First-principles data

## eta-Hf₃N₂ (space group R3̄m)
HISS results
calculated band gap: 0.00 eV

## trigonal Ti₂C (space group R3̄m)
LAK results
calculated band gap: 0.00 eV

## Ba3Cd3SbAs2H3 (space group R3), on the lattice of Ba3Mg3SbAs2H3
TM results
calculated band gap: 1.12 eV

## Cs₂SiAsP (space group Ima2)
r2SCANh results
calculated band gap: 2.03 eV